Computed values

The recoil ejection of Br from the surface of clean Si(100)-p(2×2) buckled-dimer surface after addition of 0.8 HBr per nm² (outermost Br atom with 1 Br-Si bond to the surface, recoil along the outward surface normal, 1.18 nm² cell, 0 K) was studied in RPBE on r²SCAN geometries (remark: the same calculation in r2SCAN missed its lab check on differences between elements' cohesive energies), where its energy cost of removing a neutral bromine atom with all atomic positions fixed equals 3.31 eV.